Relaxed structures from a DFT study of Mn at the coincidence interface of Cu(111) with two sheets of 2H-MoS2

They can include metastable forms and reference structures, such as a clean host or a free molecule. Learned potentials proposed many of the starting structures, and made any amorphous part.

A periodic cell (Cu113MnMo24S48, net moment 4.3 μB), relaxed in r2SCAN+rVV10 with the first 31 atoms held:
186
Lattice="-10.0695 4.3602 0 1.2587 -10.9005 0 0 0 24.2559" pbc="T T T"
Cu -2.632 -4.004 0.628
Cu -3.869 -6.248 0.667
Cu -1.297 -6.196 0.668
Cu -5.198 -4.065 0.668
Cu -0.071 -3.953 0.667
Cu -3.957 -1.812 0.667
Cu -1.402 -1.752 0.668
Cu 1.121 -10.512 0.813
Cu -2.593 -8.385 0.753
Cu -0.075 -8.361 0.813
Cu -6.429 -6.229 0.761
Cu -7.684 -4.04 0.813
Cu -8.876 -1.82 0.761
Cu -6.446 -1.847 0.753
Cu -7.65 0.378 0.776
Cu -5.177 0.36 0.776
Cu -2.661 0.397 0.761
Cu -6.398 2.511 0.776
Cu -8.927 2.58 0.753
S -2.632 -4.004 22.599
S -2.005 -9.454 22.706
S -7.037 -7.277 22.706
S -3.888 -6.867 22.655
S -0.783 -6.52 22.654
S -8.926 -4.731 22.714
S -5.735 -4.347 22.654
S -7.665 -1.823 22.706
S -4.483 -1.485 22.655
S -1.378 -1.145 22.654
S -9.595 0.699 22.655
S -6.408 1.083 22.722
Cu -2.612 -6.895 2.736
Cu -3.888 -4.741 2.693
Cu -1.374 -4.716 2.696
Cu -5.156 -2.577 2.736
Cu -2.65 -2.55 2.695
Cu -0.146 -2.532 2.737
Cu -1.368 -9.079 2.809
Cu -7.687 -6.901 2.81
Cu -5.141 -6.905 2.766
Cu -0.107 -6.892 2.786
Cu -6.406 -4.746 2.788
Cu -7.67 -2.561 2.812
Cu -8.94 -0.356 2.765
Cu -6.417 -0.383 2.785
Cu -3.902 -0.381 2.765
Cu -1.401 -0.363 2.785
Cu -7.686 1.825 2.781
Cu -5.14 1.817 2.784
Cu -8.929 -4.725 2.85
Cu -0.127 -9.817 4.847
Cu -3.889 -7.623 4.808
Cu -1.382 -7.619 4.828
Cu -5.144 -5.451 4.817
Cu -2.639 -5.443 4.793
Cu -0.136 -5.44 4.816
Cu -6.405 -3.282 4.832
Cu -3.893 -3.291 4.788
Cu -1.4 -3.277 4.797
Cu -7.681 -1.094 4.823
Cu -5.155 -1.114 4.808
Cu -2.649 -1.113 4.817
Cu -0.145 -1.1 4.828
Cu -8.956 1.091 4.806
Cu -6.425 1.089 4.798
Cu -3.899 1.081 4.819
Cu -7.678 3.273 4.817
Cu -7.671 -5.455 4.854
Cu -8.938 -3.264 4.856
Cu -7.696 0.362 6.84
Cu -5.176 0.358 6.833
Cu -6.427 2.549 6.836
Cu 1.122 -10.547 6.884
Cu -2.644 -8.353 6.864
Cu -0.132 -8.349 6.886
Cu -6.416 -6.181 6.877
Cu -3.894 -6.172 6.882
Cu -1.394 -6.163 6.89
Cu -7.673 -4.002 6.888
Cu -5.15 -4.011 6.9
Cu -2.649 -4.006 6.913
Cu -0.151 -3.991 6.886
Cu -3.907 -1.855 6.88
Cu -8.944 -1.807 6.882
Cu -6.412 -1.831 6.873
Cu -1.41 -1.833 6.907
Cu -2.646 0.353 6.871
Cu -8.962 2.539 6.858
Cu -1.402 -9.064 8.914
Cu -7.683 -6.92 8.902
Cu -5.15 -6.902 8.91
Cu -0.13 -6.877 8.932
Cu -8.949 -4.732 8.907
Cu -6.421 -4.749 8.942
Cu -7.689 -2.55 8.911
Cu -6.466 -0.376 8.872
Cu -8.965 -0.334 8.919
Cu -7.696 1.822 8.857
Cu -5.184 1.837 8.865
Cu -2.639 -6.896 8.951
Cu -3.904 -4.739 9.008
Cu -1.391 -4.72 9.002
Cu -5.193 -2.585 8.985
Cu -2.653 -2.574 9.022
Cu -0.142 -2.538 8.969
Mn -3.937 -0.385 8.96
Cu -1.39 -0.379 8.952
Cu -6.441 1.09 10.837
Cu -0.164 -9.792 10.923
Cu -3.893 -7.672 10.948
Cu -7.706 -5.471 10.916
Cu -8.949 -3.28 10.911
Cu -7.709 -1.081 10.898
Cu -7.67 3.258 10.887
Cu -1.357 -7.642 10.967
Cu -5.177 -5.52 11.023
Cu -0.078 -5.425 11.018
Cu -6.494 -3.318 10.999
Cu -5.274 -1.091 11.038
Cu -0.132 -1.033 10.995
Cu -8.904 1.147 10.972
Cu -3.961 1.113 10.974
Cu -2.613 -5.479 11.06
Cu -3.96 -3.284 11.073
Cu -1.371 -3.225 11.072
Cu -2.706 -1.05 11.079
S -3.623 -8.765 13.256
S -0.499 -8.41 13.252
S -5.501 -6.194 13.29
S -2.39 -5.835 13.335
S -7.377 -3.678 13.265
S -9.335 -1.145 13.286
S -6.113 -0.807 13.28
S -2.976 -0.469 13.329
S -8.064 1.742 13.26
S -9.931 4.272 13.267
S -4.229 -3.326 13.354
S -1.141 -2.988 13.351
Mo -6.985 -7.323 14.849
Mo -8.873 -4.78 14.845
Mo -6.359 1.031 14.836
Mo -1.946 -9.511 14.858
Mo -3.842 -6.957 14.877
Mo -0.704 -6.604 14.881
Mo -5.728 -4.408 14.895
Mo -2.585 -4.055 14.943
Mo -7.622 -1.875 14.857
Mo -4.461 -1.516 14.909
Mo -1.311 -1.156 14.909
Mo -9.512 0.663 14.886
S -0.477 -8.43 16.414
S -8.641 -6.579 16.421
S -5.528 -6.241 16.43
S -7.428 -3.684 16.419
S -9.294 -1.159 16.43
S -6.168 -0.77 16.419
S -8.022 1.765 16.408
S -4.893 2.108 16.407
S -2.375 -5.9 16.464
S -4.279 -3.323 16.482
S -1.092 -2.963 16.478
S -2.993 -0.405 16.452
S -3.91 -6.931 19.521
S -0.729 -6.568 19.523
S -5.8 -4.373 19.523
S -2.63 -4.007 19.474
S -4.524 -1.436 19.521
S -1.363 -1.079 19.522
S -9.527 0.708 19.521
S -2.005 -9.442 19.551
S -7.046 -7.287 19.551
S -8.924 -4.733 19.564
S -7.651 -1.83 19.551
S -6.407 1.081 19.557
Mo -2.428 -5.818 21.043
Mo -4.302 -3.275 21.043
Mo -1.163 -2.924 21.043
Mo -3.686 -8.725 21.109
Mo -0.538 -8.363 21.114
Mo -8.715 -6.555 21.114
Mo -5.572 -6.183 21.087
Mo -7.452 -3.64 21.114
Mo -9.344 -1.104 21.087
Mo -6.191 -0.733 21.108
Mo -3.046 -0.37 21.086
Mo -8.086 1.8 21.109

A periodic cell (Cu113MnMo24S48, net moment 4.3 μB), relaxed in r2SCAN+rVV10 with the first 31 atoms held:
186
Lattice="-10.0695 4.3602 0 1.2587 -10.9005 0 0 0 24.2559" pbc="T T T"
Cu -2.632 -4.004 0.628
Cu -3.869 -6.248 0.667
Cu -1.297 -6.196 0.668
Cu -5.198 -4.065 0.668
Cu -0.071 -3.953 0.667
Cu -3.957 -1.812 0.667
Cu -1.402 -1.752 0.668
Cu 1.121 -10.512 0.813
Cu -2.593 -8.385 0.753
Cu -0.075 -8.361 0.813
Cu -6.429 -6.229 0.761
Cu -7.684 -4.04 0.813
Cu -8.876 -1.82 0.761
Cu -6.446 -1.847 0.753
Cu -7.65 0.378 0.776
Cu -5.177 0.36 0.776
Cu -2.661 0.397 0.761
Cu -6.398 2.511 0.776
Cu -8.927 2.58 0.753
S -2.632 -4.004 22.599
S -2.005 -9.454 22.706
S -7.037 -7.277 22.706
S -3.888 -6.867 22.655
S -0.783 -6.52 22.654
S -8.926 -4.731 22.714
S -5.735 -4.347 22.654
S -7.665 -1.823 22.706
S -4.483 -1.485 22.655
S -1.378 -1.145 22.654
S -9.595 0.699 22.655
S -6.408 1.083 22.722
Cu -2.608 -6.901 2.736
Cu -3.884 -4.745 2.697
Cu -1.37 -4.724 2.697
Cu -5.151 -2.582 2.737
Cu -2.646 -2.559 2.692
Cu -0.141 -2.538 2.736
Cu -1.364 -9.086 2.809
Cu -7.682 -6.908 2.811
Cu -5.139 -6.91 2.764
Cu -0.102 -6.898 2.786
Cu -6.403 -4.753 2.788
Cu -7.663 -2.566 2.807
Cu -8.936 -0.363 2.766
Cu -6.412 -0.388 2.787
Cu -3.897 -0.387 2.764
Cu -1.396 -0.37 2.784
Cu -7.68 1.818 2.786
Cu -5.136 1.812 2.785
Cu -8.927 -4.734 2.852
Cu -3.888 -7.628 4.802
Cu -1.375 -7.63 4.825
Cu -5.137 -5.462 4.819
Cu -2.631 -5.457 4.797
Cu -0.129 -5.455 4.82
Cu -8.923 -3.273 4.846
Cu -6.396 -3.295 4.828
Cu -3.884 -3.299 4.795
Cu -1.389 -3.294 4.794
Cu -7.673 -1.105 4.82
Cu -5.144 -1.123 4.811
Cu -2.64 -1.133 4.808
Cu -0.134 -1.113 4.829
Cu -8.946 1.077 4.809
Cu -6.409 1.076 4.81
Cu -3.891 1.068 4.817
Cu -7.67 3.261 4.822
Cu -0.123 -9.834 4.85
Cu -7.665 -5.468 4.857
Cu -2.646 -8.358 6.848
Cu -7.677 0.343 6.843
Cu -6.415 2.532 6.845
Cu 1.127 -10.567 6.892
Cu -0.107 -8.363 6.869
Cu -6.404 -6.199 6.884
Cu -3.887 -6.185 6.891
Cu -1.384 -6.187 6.904
Cu -7.655 -4.019 6.886
Cu -5.136 -4.023 6.898
Cu -2.637 -4.024 6.913
Cu -0.137 -4.017 6.887
Cu -3.894 -1.864 6.889
Cu -1.391 -1.862 6.893
Cu -8.929 -1.824 6.881
Cu -6.4 -1.848 6.862
Cu -5.147 0.337 6.851
Cu -2.646 0.311 6.864
Cu -8.946 2.519 6.862
Mn -1.385 -9.11 8.926
Cu -7.667 -6.947 8.908
Cu -5.13 -6.938 8.928
Cu -0.112 -6.883 8.946
Cu -8.902 -4.755 8.913
Cu -6.383 -4.771 8.944
Cu -7.663 -2.568 8.904
Cu -8.93 -0.358 8.92
Cu -6.424 -0.397 8.865
Cu -3.933 -0.43 8.933
Cu -1.388 -0.428 8.944
Cu -7.684 1.795 8.864
Cu -5.178 1.787 8.873
Cu -2.638 -6.903 8.975
Cu -3.887 -4.748 9.011
Cu -1.376 -4.729 9.009
Cu -5.173 -2.591 8.968
Cu -2.658 -2.58 9.006
Cu -0.13 -2.573 8.96
Cu -6.423 1.05 10.849
Cu -7.67 -5.507 10.921
Cu -8.918 -3.305 10.911
Cu -7.682 -1.102 10.897
Cu -7.647 3.217 10.904
Cu -0.106 -9.843 10.961
Cu -3.856 -7.731 10.976
Cu -1.322 -7.675 11.03
Cu -5.158 -5.554 11.03
Cu -0.06 -5.439 11.027
Cu -6.47 -3.336 10.988
Cu -5.242 -1.124 10.979
Cu -2.698 -1.077 11.02
Cu -0.113 -1.075 10.978
Cu -3.931 1.038 10.958
Cu -8.893 1.119 10.97
Cu -2.601 -5.502 11.07
Cu -3.95 -3.31 11.068
Cu -1.37 -3.241 11.065
S -3.68 -8.685 13.266
S -0.558 -8.331 13.275
S -8.719 -6.557 13.252
S -5.542 -6.133 13.297
S -2.436 -5.779 13.349
S -7.431 -3.617 13.26
S -4.275 -3.271 13.345
S -1.185 -2.931 13.342
S -9.389 -1.086 13.296
S -6.17 -0.74 13.264
S -3.032 -0.398 13.294
S -8.109 1.808 13.259
Mo -7.035 -7.257 14.848
Mo -8.924 -4.716 14.846
Mo -6.407 1.094 14.836
Mo -2 -9.446 14.857
Mo -3.892 -6.891 14.892
Mo -0.753 -6.536 14.9
Mo -5.777 -4.345 14.892
Mo -2.631 -3.992 14.941
Mo -7.67 -1.811 14.852
Mo -4.512 -1.451 14.89
Mo -1.364 -1.091 14.889
Mo -9.559 0.727 14.885
S -3.685 -8.734 16.413
S -0.528 -8.374 16.42
S -8.698 -6.521 16.412
S -5.584 -6.174 16.435
S -7.477 -3.62 16.416
S -9.334 -1.091 16.436
S -6.211 -0.711 16.411
S -3.044 -0.348 16.434
S -8.07 1.83 16.407
S -2.425 -5.828 16.477
S -4.327 -3.253 16.473
S -1.141 -2.891 16.469
S -3.912 -6.93 19.52
S -0.73 -6.566 19.522
S -5.801 -4.371 19.523
S -2.632 -4.005 19.474
S -4.525 -1.434 19.52
S -1.365 -1.077 19.523
S -9.529 0.71 19.52
S -2.007 -9.441 19.551
S -7.048 -7.285 19.551
S -8.925 -4.732 19.564
S -7.653 -1.828 19.551
S -6.408 1.082 19.557
Mo -2.429 -5.818 21.043
Mo -4.303 -3.273 21.043
Mo -1.163 -2.923 21.043
Mo -3.687 -8.724 21.108
Mo -0.539 -8.362 21.114
Mo -8.716 -6.553 21.114
Mo -5.572 -6.183 21.087
Mo -7.453 -3.638 21.114
Mo -9.345 -1.103 21.087
Mo -6.191 -0.732 21.108
Mo -3.048 -0.369 21.087
Mo -8.087 1.801 21.108

A periodic cell (Cu113MnMo24S48, net moment 4.3 μB), relaxed in r2SCAN+rVV10 with the first 31 atoms held:
186
Lattice="-10.0695 4.3602 0 1.2587 -10.9005 0 0 0 24.2559" pbc="T T T"
Cu -2.632 -4.004 0.628
Cu -3.869 -6.248 0.667
Cu -1.297 -6.196 0.668
Cu -5.198 -4.065 0.668
Cu -0.071 -3.953 0.667
Cu -3.957 -1.812 0.667
Cu -1.402 -1.752 0.668
Cu 1.121 -10.512 0.813
Cu -2.593 -8.385 0.753
Cu -0.075 -8.361 0.813
Cu -6.429 -6.229 0.761
Cu -7.684 -4.04 0.813
Cu -8.876 -1.82 0.761
Cu -6.446 -1.847 0.753
Cu -7.65 0.378 0.776
Cu -5.177 0.36 0.776
Cu -2.661 0.397 0.761
Cu -6.398 2.511 0.776
Cu -8.927 2.58 0.753
S -2.632 -4.004 22.599
S -2.005 -9.454 22.706
S -7.037 -7.277 22.706
S -3.888 -6.867 22.655
S -0.783 -6.52 22.654
S -8.926 -4.731 22.714
S -5.735 -4.347 22.654
S -7.665 -1.823 22.706
S -4.483 -1.485 22.655
S -1.378 -1.145 22.654
S -9.595 0.699 22.655
S -6.408 1.083 22.722
Cu -2.61 -6.897 2.737
Cu -3.887 -4.741 2.697
Cu -1.372 -4.719 2.696
Cu -5.154 -2.58 2.737
Cu -2.651 -2.552 2.697
Cu -0.147 -2.533 2.732
Cu -1.364 -9.08 2.807
Cu -7.684 -6.905 2.811
Cu -5.139 -6.909 2.767
Cu -0.104 -6.894 2.787
Cu -6.404 -4.754 2.784
Cu -7.669 -2.565 2.81
Cu -8.939 -0.36 2.764
Cu -6.415 -0.386 2.784
Cu -3.901 -0.384 2.765
Cu -1.4 -0.366 2.787
Cu -7.683 1.821 2.784
Cu -5.138 1.815 2.784
Cu -8.929 -4.73 2.854
Cu -3.886 -7.627 4.811
Cu -1.378 -7.621 4.827
Cu -5.14 -5.459 4.819
Cu -2.636 -5.446 4.794
Cu -0.133 -5.444 4.819
Cu -6.403 -3.298 4.82
Cu -3.893 -3.29 4.799
Cu -1.398 -3.281 4.793
Cu -7.681 -1.1 4.816
Cu -5.152 -1.118 4.807
Cu -2.65 -1.117 4.821
Cu -0.141 -1.106 4.826
Cu -8.959 1.089 4.798
Cu -6.416 1.081 4.803
Cu -3.889 1.08 4.814
Cu -7.673 3.263 4.822
Cu -0.129 -9.825 4.855
Cu -7.667 -5.464 4.855
Cu -8.934 -3.27 4.858
Cu -6.413 -1.857 6.849
Cu -7.7 0.361 6.827
Cu -5.146 0.35 6.832
Cu -6.416 2.534 6.848
Cu 1.122 -10.558 6.885
Cu -2.635 -8.353 6.862
Cu -0.128 -8.357 6.886
Cu -6.408 -6.195 6.882
Cu -3.889 -6.179 6.888
Cu -1.39 -6.167 6.893
Cu -7.67 -4.019 6.888
Cu -5.145 -4.02 6.9
Cu -2.649 -4.006 6.913
Cu -0.151 -3.997 6.885
Cu -8.938 -1.813 6.888
Cu -3.909 -1.846 6.901
Cu -1.405 -1.841 6.897
Cu -2.649 0.343 6.883
Cu -8.959 2.532 6.859
Cu -1.397 -9.096 8.906
Cu -7.686 -6.914 8.904
Cu -5.137 -6.922 8.921
Cu -0.137 -6.893 8.935
Cu -6.406 -4.756 8.945
Cu -8.954 -4.748 8.908
Cu -7.691 -2.581 8.915
Mn -6.429 -0.383 8.892
Cu -3.9 -0.398 8.935
Cu -1.403 -0.394 8.944
Cu -8.976 -0.349 8.925
Cu -7.699 1.829 8.868
Cu -5.155 1.824 8.873
Cu -2.626 -6.908 8.958
Cu -3.895 -4.757 9.009
Cu -1.398 -4.715 9.002
Cu -5.159 -2.594 8.984
Cu -2.66 -2.566 9.014
Cu -0.144 -2.54 8.963
Cu -0.153 -9.81 10.921
Cu -7.7 -5.477 10.921
Cu -8.947 -3.296 10.914
Cu -7.717 -1.093 10.946
Cu -6.438 1.099 10.905
Cu -3.944 1.065 10.901
Cu -7.67 3.258 10.895
Cu -3.876 -7.696 10.966
Cu -1.352 -7.672 10.974
Cu -5.171 -5.53 11.028
Cu -0.087 -5.439 11.017
Cu -6.485 -3.318 10.993
Cu -5.243 -1.108 11.031
Cu -2.703 -1.065 11.036
Cu -0.132 -1.045 10.987
Cu -8.904 1.139 10.965
Cu -2.609 -5.498 11.063
Cu -3.95 -3.306 11.074
Cu -1.373 -3.235 11.066
S -3.643 -8.735 13.258
S -0.516 -8.386 13.25
S -5.511 -6.175 13.294
S -2.402 -5.819 13.338
S -7.388 -3.659 13.263
S -1.151 -2.973 13.343
S -9.345 -1.127 13.285
S -6.125 -0.786 13.287
S -2.995 -0.445 13.303
S -8.074 1.764 13.259
S -9.94 4.294 13.256
S -4.241 -3.311 13.353
Mo -6.997 -7.302 14.848
Mo -8.887 -4.762 14.84
Mo -6.37 1.051 14.839
Mo -1.962 -9.49 14.851
Mo -3.856 -6.936 14.883
Mo -0.715 -6.584 14.881
Mo -5.741 -4.389 14.896
Mo -2.595 -4.037 14.941
Mo -7.632 -1.856 14.857
Mo -4.472 -1.496 14.903
Mo -1.326 -1.135 14.892
Mo -9.523 0.683 14.883
S -3.645 -8.774 16.409
S -0.491 -8.414 16.409
S -8.66 -6.563 16.412
S -5.544 -6.221 16.434
S -7.444 -3.667 16.417
S -9.304 -1.139 16.429
S -6.176 -0.753 16.42
S -3.003 -0.385 16.44
S -8.036 1.785 16.408
S -2.384 -5.878 16.466
S -4.289 -3.302 16.479
S -1.105 -2.937 16.47
S -3.911 -6.931 19.52
S -0.729 -6.567 19.523
S -5.8 -4.373 19.523
S -2.631 -4.006 19.474
S -4.524 -1.435 19.52
S -1.364 -1.078 19.523
S -9.528 0.709 19.52
S -2.006 -9.442 19.55
S -7.047 -7.286 19.551
S -8.925 -4.733 19.564
S -7.652 -1.829 19.55
S -6.407 1.081 19.557
Mo -2.429 -5.818 21.043
Mo -4.302 -3.274 21.043
Mo -1.163 -2.924 21.043
Mo -3.686 -8.724 21.108
Mo -0.539 -8.363 21.114
Mo -8.715 -6.554 21.114
Mo -5.572 -6.183 21.087
Mo -7.452 -3.639 21.114
Mo -9.344 -1.103 21.087
Mo -6.191 -0.732 21.108
Mo -3.047 -0.369 21.086
Mo -8.087 1.801 21.109

A periodic cell (Cu113MnMo24S48, net moment 4.2 μB), relaxed in r2SCAN+rVV10 with the first 31 atoms held:
186
Lattice="-10.0695 4.3602 0 1.2587 -10.9005 0 0 0 24.2559" pbc="T T T"
Cu -2.632 -4.004 0.628
Cu -3.869 -6.248 0.667
Cu -1.297 -6.196 0.668
Cu -5.198 -4.065 0.668
Cu -0.071 -3.953 0.667
Cu -3.957 -1.812 0.667
Cu -1.402 -1.752 0.668
Cu 1.121 -10.512 0.813
Cu -2.593 -8.385 0.753
Cu -0.075 -8.361 0.813
Cu -6.429 -6.229 0.761
Cu -7.684 -4.04 0.813
Cu -8.876 -1.82 0.761
Cu -6.446 -1.847 0.753
Cu -7.65 0.378 0.776
Cu -5.177 0.36 0.776
Cu -2.661 0.397 0.761
Cu -6.398 2.511 0.776
Cu -8.927 2.58 0.753
S -2.632 -4.004 22.599
S -2.005 -9.454 22.706
S -7.037 -7.277 22.706
S -3.888 -6.867 22.655
S -0.783 -6.52 22.654
S -8.926 -4.731 22.714
S -5.735 -4.347 22.654
S -7.665 -1.823 22.706
S -4.483 -1.485 22.655
S -1.378 -1.145 22.654
S -9.595 0.699 22.655
S -6.408 1.083 22.722
Cu -2.607 -6.896 2.735
Cu -3.883 -4.74 2.695
Cu -1.369 -4.718 2.695
Cu -5.149 -2.579 2.735
Cu -2.644 -2.551 2.696
Cu -0.14 -2.534 2.736
Cu -1.363 -9.08 2.81
Cu -7.68 -6.903 2.809
Cu -5.135 -6.907 2.765
Cu -0.102 -6.893 2.786
Cu -6.4 -4.749 2.785
Cu -7.665 -2.564 2.809
Cu -8.934 -0.358 2.764
Cu -6.411 -0.385 2.785
Cu -3.896 -0.382 2.765
Cu -1.395 -0.365 2.786
Cu -7.678 1.822 2.785
Cu -5.134 1.816 2.784
Cu -8.926 -4.729 2.852
Cu -3.878 -7.623 4.807
Cu -1.373 -7.619 4.827
Cu -5.132 -5.454 4.815
Cu -2.628 -5.443 4.792
Cu -0.125 -5.441 4.814
Cu -6.395 -3.288 4.825
Cu -3.881 -3.289 4.793
Cu -1.386 -3.28 4.795
Cu -7.672 -1.098 4.818
Cu -5.143 -1.117 4.805
Cu -2.638 -1.115 4.817
Cu -0.131 -1.103 4.826
Cu -8.944 1.087 4.807
Cu -6.407 1.083 4.805
Cu -3.888 1.079 4.82
Cu -7.665 3.268 4.819
Cu -0.123 -9.823 4.853
Cu -7.662 -5.458 4.85
Cu -8.929 -3.268 4.853
Cu -5.145 0.345 6.838
Cu -7.673 0.355 6.84
Cu -6.405 2.541 6.84
Cu 1.13 -10.55 6.882
Cu -2.628 -8.351 6.861
Cu -0.121 -8.351 6.883
Cu -6.401 -6.185 6.872
Cu -3.876 -6.173 6.883
Cu -1.375 -6.161 6.888
Cu -7.66 -4.007 6.881
Cu -5.131 -4.013 6.893
Cu -2.631 -4.005 6.913
Cu -0.128 -3.995 6.889
Cu -8.929 -1.81 6.878
Cu -6.398 -1.839 6.857
Cu -3.889 -1.849 6.885
Cu -1.387 -1.839 6.898
Cu -2.642 0.343 6.881
Cu -8.941 2.535 6.859
Cu -1.384 -9.091 8.9
Cu -7.68 -6.914 8.891
Cu -5.125 -6.919 8.91
Cu -0.11 -6.881 8.931
Cu -8.935 -4.728 8.901
Cu -6.395 -4.745 8.925
Cu -7.662 -2.548 8.899
Cu -6.409 -0.384 8.854
Cu -3.914 -0.404 8.911
Cu -1.401 -0.386 8.943
Cu -8.926 -0.341 8.922
Cu -7.672 1.812 8.855
Cu -5.146 1.809 8.862
Cu -2.612 -6.907 8.956
Cu -3.875 -4.748 9.002
Cu -1.361 -4.711 8.999
Cu -5.156 -2.575 8.961
Cu -2.647 -2.562 9.008
Cu -0.122 -2.537 8.968
Cu -6.423 1.062 10.827
Cu -0.126 -9.808 10.917
Cu -7.685 -5.467 10.902
Cu -8.899 -3.283 10.912
Cu -7.669 -1.084 10.896
Cu -3.902 1.043 10.879
Cu -7.684 3.254 10.867
Cu -1.295 -7.669 10.967
Cu -5.185 -5.49 11.001
Cu -0.043 -5.432 11.024
Cu -6.459 -3.301 10.975
Cu -5.226 -1.102 10.967
Cu -2.69 -1.075 11.028
Cu -0.127 -1.035 10.989
Cu -8.887 1.141 10.979
Mn -3.863 -7.68 11.084
Cu -2.569 -5.457 11.053
Cu -3.939 -3.294 11.065
Cu -1.35 -3.224 11.068
S -3.684 -8.757 13.292
S -0.56 -8.388 13.261
S -5.557 -6.186 13.284
S -2.437 -5.821 13.339
S -7.442 -3.664 13.26
S -4.281 -3.311 13.345
S -9.396 -1.132 13.301
S -6.182 -0.784 13.272
S -3.034 -0.444 13.303
S -8.126 1.75 13.275
S -9.985 4.285 13.265
S -1.19 -2.977 13.351
Mo -8.932 -4.766 14.847
Mo -3.898 -6.932 14.89
Mo -0.761 -6.591 14.894
Mo -5.784 -4.393 14.888
Mo -2.64 -4.04 14.942
Mo -7.676 -1.86 14.857
Mo -4.52 -1.495 14.895
Mo -1.372 -1.14 14.898
Mo -9.568 0.678 14.898
Mo -6.428 1.04 14.851
Mo -3.251 1.403 14.864
Mo -8.298 3.589 14.855
S -0.529 -8.419 16.424
S -8.702 -6.568 16.418
S -5.587 -6.219 16.433
S -7.481 -3.672 16.416
S -9.345 -1.147 16.439
S -6.219 -0.763 16.422
S -3.051 -0.397 16.445
S -8.082 1.782 16.425
S -4.947 2.122 16.414
S -2.432 -5.877 16.474
S -4.337 -3.302 16.472
S -1.154 -2.941 16.478
S -3.912 -6.931 19.521
S -0.73 -6.567 19.523
S -5.801 -4.373 19.523
S -2.633 -4.007 19.475
S -4.525 -1.436 19.521
S -1.365 -1.079 19.523
S -9.529 0.708 19.521
S -2.007 -9.442 19.551
S -7.048 -7.287 19.552
S -8.925 -4.733 19.565
S -7.653 -1.83 19.551
S -6.408 1.081 19.558
Mo -2.43 -5.818 21.043
Mo -4.303 -3.274 21.043
Mo -1.164 -2.924 21.043
Mo -3.687 -8.725 21.109
Mo -0.539 -8.364 21.114
Mo -8.716 -6.554 21.115
Mo -5.573 -6.183 21.087
Mo -7.453 -3.639 21.114
Mo -9.345 -1.103 21.087
Mo -6.192 -0.733 21.108
Mo -3.047 -0.37 21.087
Mo -8.088 1.8 21.109
